Crystal & Case & Method & Remark & ¹⁷O QCC (C_Q) [MHz] \\
\hline
a-InGaZnO4 at a low density of 4.75 g/cm³ & O atom (bonded to 2 In and 1 Ga; 3.34 Å from the defect) at interstitial H (charge +1; as a hydroxyl; nearest metals Ga at 2.4 Å, In at 2.6 Å, Zn at 2.8 Å, Ga at 3.2 Å and Zn at 3.3 Å) & LAK on r2SCAN geometries & such values missed their lab check; a learned potential made the glass & 5.47 \\